Simulation summary

crystal, space group, case, theory, remark, density of states within about 0.4 eV of the Fermi level [states/eV per atom]
MgCd3Sn2O6, "P3m1, #156", -, PBEsol, -, 0.147
HfWC, "Pnma, #62", -, r²SCAN, -, 0.386
W2Hf2S7Se, "Pm, #6", in the W2Mo2S7Se lattice, r2SCAN+D3(BJ), -, 0.421
Cr3CuN, "Pm-3m, #221", -, r²SCAN, "doubtful: a missing or small moment may come from starting with too little spin, or none", 1.116
In3N2P, "P3m1, #156", -, optB86b-vdW, -, 0.076
RuCo2NiSi8, Cmmm, -2% biaxial strain in the (001) plane, PBE, -, 0.319
Pt4S3Se5, "P3m1, #156", -0.8% biaxial strain parallel to (0001), LDA, -, 0.224
Na5LiSe6, "P-62m, #189", -, r2SCAN+rVV10, -, 0.179